Ga<sub>2</sub>AsSb [P3m1, no. 156] / SevenNet-l3i5 (machine-learned potential) / energy of formation -0.20 eV per atom
Sn<sub>2</sub>GeSe<sub>6</sub> [C2/m, no. 12], sheet, 2-layer slab / r2SCAN+D3(BJ) / mean distance to the nearest neighbour 2.628 Å / height between the outermost atoms 9.396 Å / mean spacing of the layers 6.193 Å
Al4PAs3 [Pmm2], neutral P vacancy, 32-atom cell / GGA-PBEsol (remark: doubtful: the moment doesn't fit the electron count, so bands are partly filled on this k-mesh) / net spin moment of the cell 0.780 μB / largest spin moment on one atom 0.059 μB
PtSeTe [P3m1, no. 156], neutral antisite Se on the Pt sublattice (Se<sub>Pt</sub>), 27-atom cell, chemical potentials of the pure elements / PET-OMat-S (machine-learned potential) / defect formation energy 1.79 eV
CoSbO<sub>4</sub>(110) surface [Imma, no. 74], 8.4 Å slab / vdW-DF / ionization potential 6.02 eV
NiAs-type PtSn [P63/mmc] / WC / calculated band gap 0.00 eV [observed: band gap 0 eV (B8_1, a metal, no gap)]
In6AlGaN8 [Cm] / LAK / mean electron mass 0.14 electron masses
Ga<sub>2</sub>S<sub>3</sub>(11-20) surface [R-3c, no. 167], 6.2 Å slab / HSE06@PBE / calculated smallest direct gap 2.140 eV [observed: bulk Ga2S3 (Cc): band gap 3.2 eV]
rock salt SnSe(110) surface [Fm-3m, no. 225], 10.5 Å slab / DFT-LDA / work function 4.30 eV [observed: SnSe (Pnma): work function 3.9 eV]
Y<sub>2</sub>LuLaO<sub>6</sub>(010) surface [Cm, no. 8], 5.5 Å slab / r²SCAN / surface energy 1.55 J/m²
CoFeTaSc [P4mm, no. 99] / GGA-PBE / volume 14.9 Å³ per atom
Zn<sub>2</sub>Mg<sub>3</sub>O<sub>5</sub>(100) surface [C2/m, no. 12], 8.6 Å slab / GGA-PBEsol / mean distance to the nearest neighbour 1.978 Å / distance between the film's outermost nuclei 7.593 Å / shortest distance between two atoms 1.891 Å
fcc Al / PBE+D3(BJ)+SOC (remark: doubtful) / density of states within about 0.4 eV of the Fermi level 0.374 states/eV per atom
half-Heusler TiPtGe [F-43m], (110) surface, 8.3 Å film / GGA-PBE (remark: doubtful: the gap is so narrow that the bands may be crossed or inverted) / calculated smallest direct gap 0.087 eV
MoWSi<sub>4</sub> [P2, no. 3], neutral antisite W on the Mo sublattice (W<sub>Mo</sub>) (site 2 of 3), 36-atom cell, chemical potentials of the pure elements / GGA-PBE (remark: doubtful: it includes the strain energy of another functional's geometry) / defect formation energy 0.70 eV
BiSbSTe<sub>2</sub> [R3m, no. 160], sheet, 2-layer slab / PBE+D3(BJ) (remark: doubtful) / electron affinity 4.02 eV